Calculated properties

At the r2SCAN+rVV10 level, La- and H-doped o-HfO<sub>2</sub> (Pca2₁), La on 6.25% of cation sites and H on 3.12% of anion sites (unstressed, a single quasi-random Hf<sub>30</sub>La<sub>2</sub>O<sub>62</sub>H<sub>2</sub> supercell, uniform P reversal in which polar and spacer layers trade places) (remark: not checked against measurements) shows a polarization switching barrier of 93.1 meV per formula unit, an energy of the polarization-reversed state with respect to the starting state, for a fixed dopant arrangement of 36.1 meV per formula unit and a c-axis spontaneous polarization, half the polarization change on switching of 50.3 μC/cm2.

According to HSE06-D3(BJ)//r2SCAN+rVV10, the reaction SiH4(g) + H* → SiH3* + H2(g) (exchange with a surface group; the molecule's Si atom gives one of its own H atoms to the leaving group, and takes the surface's) at a surface Si atom on H-terminated 4H-SiC(11-20) (calculated in a cell of 1.07 square nanometers) (remark: not checked against measurements; the saddle covers only part of the step) has a reaction barrier with respect to the adsorbed initial state of 2.40 eV, an energy of the activated complex with the isolated reactants taken as zero of 2.14 eV, a back-reaction barrier from the surface-bound products of 2.11 eV and an overall barrier height including desorption, max(E<sub>j</sub> − E<sub>i</sub>) over all states i and later states j of 2.40 eV.

According to ωB97X-D3(BJ), the reactant complex of the gas-phase abstraction TaH3Cp2 + Br → TaH2Cp2 + HBr (spin multiplicity 2) has a ΔS(298 K, 1 bar) relative to separated reactants of -102.8 J/(mol K), an overall charge on the first reactant's atoms by Hirshfeld (stockholder) partitioning of -0.05 e and a total spin population on the atoms of the first reactant of 0.01.

According to TASK on r2SCAN geometries, SiGe (space group F-43m) doped with 3.7×10²⁰ cm⁻³ V occupying 1.56% of the Ge sublattice (ordered alloy, periodically repeated neutral dopants, lattice constants fixed at the undoped r2SCAN values, no SOC) (remark: not checked against measurements) has a free holes per dopant of 1.

According to r2SCAN+rVV10//rev-vdW-DF2, the reaction Ir(CH2CHCHCH2)(Cp)* → Ir(CH2CHCCH2)(Cp)* + H* on Ir(111) precovered with 1.9 (Cp) per nm² (1.61 nm² of surface per periodic cell) (remark: the same calculation in rev-vdW-DF2 missed its lab check on clean surfaces' barriers; the layer has a lower arrangement that the search missed; it binds differently on the clean surface) has a coverage-induced shift of the transition-state energy from its clean-surface value, both relative to the gas phase of 0.15 eV.

At the r2SCAN+rVV10 level, Sc-doped antipolar orthorhombic Pbca HfO<sub>2</sub> with 6.25% Sc on the cation sites and 1.56% charge-compensating O vacancies on the O sites (Hf<sub>30</sub>Sc<sub>2</sub>O<sub>63</sub> SQS supercell, one configuration, matched to the polar phase's (111) plane at +1% biaxial strain, own lowest-energy orientation) (remark: not checked against measurements) shows a minimum pseudocubic lattice parameter of 5.026 Å, a length of the middle pseudocubic axis of 5.073 Å and a longest cell edge in the pseudocubic setting of 5.248 Å.

At the r2SCAN level, Ga on Al's site next to interstitial O in alpha-Al2O3 (R-3c) (charge +1, C1 symmetry, atom: the defect's O, with 1 O and 1 Al as neighbours) shows an angle between the adjacent O–O and O–Al bonds of 106 deg.

At the rev-vdW-DF2 level, the reaction Zr(CH2)(CH3)Cp2* → Zr(CH3)Cp2* + CH2* on Al-terminated D023-ZrAl3(110) (remark: the barrier may be too low, as DFT didn't follow the whole path) shows a stretched Zr-C bond length in the TS geometry (bond breaking) of 3.81 Å, an absolute value of the transition-state imaginary frequency, frozen slab of 57 cm⁻¹, a q<sub>ads</sub>(TS), net Bader charge of -1.49 e and a ZPE(TS) − ZPE(reactant state) of -0.05 eV.